First-principles data

According to HSEsol, neutral antisite bromine on the bismuth sublattice in PrBi₂O₄Br in P4/mmm, no. 123 (32-atom cell) has a net spin moment of the cell of 4 μB and a largest spin moment on one atom of 1.110 μB.
According to r2SCAN meta-GGA, a neutral vacancy on the magnesium sublattice in Mg₃Pd₂Ag₃ in P6̄2m, no. 189 (24-atom cell, from the pure elements) has a formation energy of 1.94 eV.